crystal; space group; functional; result
tetragonal Ag2In2Bi; P4/mbm, #127; DFT-r2SCAN; DOS at the Fermi level 0.37 per eV per atom
orthorhombic Sr2AgAu; Pmc21, #26; DFT-r2SCAN; "shear elastic modulus 17.2 GPa; elastic modulus 44.8 GPa; Poisson's ratio (μ) 0.30; crystal density 6.57 g/cc; bulk modulus 36.6 GPa; AU 0.30"
cubic NiRhZnSn; F-43m, #216; DFT-r2SCAN; "average Bader charge of Ni -0.18 e; average Bader charge of Rh -0.81 e; average Bader charge of Zn 0.42 e; average Bader charge of Sn 0.57 e"
orthorhombic ScRhAs; Pnma, #62; DFT-r2SCAN; "unscreened free-electron (Drude) plasma energy 2.74 eV; minimum unscreened ħω_p over polarizations 1.88 eV; energy of the lowest plasmon mode 19.41 eV; fraction of incident sunlight absorbed by an opaque specimen 52 %; daylight transmittance of a 10 nm film 25 %; width of the hyperbolic frequency range 0.00 eV"
orthorhombic HfZr2IrAu2In3; Amm2, #38; DFT-r2SCAN; "imaginary part of the dielectric constant due to interband transitions at 3 eV 12; imaginary part of the dielectric constant due to interband transitions at 5 eV 9.7"
triclinic In2Ti3Se6; P-1, #2; DFT-HSE06; max abs(m) in Ti atomic spheres 0.73 μB
monoclinic Bi4(P2S6)3; P21/c, #14; r²SCAN shifted to the HSE06 gap + SOC; "principal refractive index at 589 nm (axis nearly normal to the ab plane) 3.06; index of refraction for b-polarized light (589 nm) 3.30; refractive index at 589 nm in a direction 3° from the a axis 3.37"
cubic MgPd2Al; Fm-3m, #225; DFT-r2SCAN; "volume-normalised absorption cross-section of a small spherical particle in water over 400–700 nm 40 μm²/μm³; volume-normalised absorption cross-section of a small spherical particle in water over 700–1350 nm 1.2 μm²/μm³"